crystal; symmetry; system; method; result
(001)-oriented Zr2IrP surface; P2_1/m; d_slab = 7.1 Å; DFT-r2SCAN; "average nearest-neighbor distance ⟨d_NN⟩ 2.562 Å; film thickness (nucleus to nucleus) 5.476 Å; smallest interatomic separation 2.446 Å"
(11-20)-oriented ordered Cd0.25Hg0.5Zn0.25S surface; P3m1; d_slab = 8.1 Å; DFT-HSE06; "average nearest-neighbor distance ⟨d_NN⟩ 2.412 Å; film thickness (nucleus to nucleus) 6.666 Å; smallest interatomic separation 2.276 Å"
(100)-oriented ordered HgSn0.5Si0.5As2 surface; I-4; d_slab = 12.0 Å; DFT-r2SCAN; "average nearest-neighbor distance ⟨d_NN⟩ 2.485 Å; film thickness (nucleus to nucleus) 12.16 Å; smallest interatomic separation 2.373 Å"
RbTeF6; -; (11-20) surface slab, ca. 8 Å thick, in the ordered crystal's own setting, outermost F sites occupied by Br; DFT-PBEsol; "average nearest-neighbor distance ⟨d_NN⟩ 2.278 Å; geometric thickness (center to center of the outermost atoms) 7.810 Å; nearest-neighbor distance between a substituted site and the rest of the film 2.771 Å"